DFT results

| Formula | Symmetry | Case | Functional | Result |
|---|---|---|---|---|
| BaB2S4 | Cc | (100) biaxial strain, ε∥ = +2.4%, ε⊥ = 0 | RPBE | computed band gap 2.73 eV |
| HfSnS4 | Cmmm | at p = 1 GPa | GGA-PBEsol | density of states within about 0.2 eV of the Fermi level 0.104 states/eV per atom |